Calculated properties

| Crystal | Space group | Case | Theory | Remark | Result |
|---|---|---|---|---|---|
| TaN | P-6m2 | free-standing 1.3 nm thick (0001) film, 9 atomic layers, both faces Ta-terminated, with 6.7 O atoms/nm² adsorbed in an ordered layer on the top face | r2SCAN meta-GGA | - | relaxed interlayer spacing (layers 1 and 2 from the top) 1.478 Å; relaxed interlayer spacing (layers 2 and 3 from the top) 1.422 Å; relaxed interlayer spacing (layers 3 and 4 from the top) 1.450 Å |
| Re | P63/mmc | free-standing 2.95 nm thick (10-11) film, 28 atomic layers, both faces Re-terminated and cut 0.35 Å above the next layer | r2SCAN meta-GGA | - | relaxed interlayer spacing (layers 1 and 2 from the top) 0.319 Å; relaxed interlayer spacing (layers 2 and 3 from the top) 1.724 Å; relaxed interlayer spacing (layers 3 and 4 from the top) 0.281 Å |
| Os | P63/mmc | free-standing 0.65 nm thick (0001) film, 3 atomic layers, with 7.7 H atoms/nm² adsorbed in an ordered layer on the top face | r2SCAN meta-GGA | - | relaxed interlayer spacing (layers 1 and 2 from the top) 2.106 Å; relaxed interlayer spacing (layers 2 and 3 from the top) 2.076 Å |
| cobalt silicide (CoSi) | P2₁3 | isolated 1.75 nm thick (100) slab, 32 atomic layers, both faces Co/Si-terminated and cut 0.87 Å above the next Co/Si layer, with 5.2 H atoms/nm² adsorbed in an ordered layer on the top face | r2SCAN meta-GGA | magnetic here, unlike the bulk, perhaps spuriously | relaxed interlayer spacing (layers 1 and 2 from the top) 0.046 Å; relaxed interlayer spacing (layers 2 and 3 from the top) 0.711 Å; relaxed interlayer spacing (layers 3 and 4 from the top) 0.187 Å |
| Al₃Ir intermetallic | P6₃/mmc | isolated 1.2 nm thick (10-10) slab, 10 atomic layers, both faces Al-terminated | r2SCAN meta-GGA | partly reconstructed from the ideal cut | relaxed interlayer spacing (layers 1 and 2 from the top) 1.247 Å; relaxed interlayer spacing (layers 2 and 3 from the top) 1.210 Å; relaxed interlayer spacing (layers 3 and 4 from the top) 1.283 Å |